Computed values

Task: estimate the r²SCAN result for a nitrogen-for-carbon substitution (site 2 of 2) in Si2CGe (P3m1, #156) (1 of 8 replaced).
Answer: substitutional energy 0.03 eV

Q: What does GGA-PBEsol give for a cadmium-for-gallium substitution (site 1 of 2) in InGaAlP3 (P3m1, #156) (1 of 6 replaced)?
A: The substitutional energy is 1.27 eV.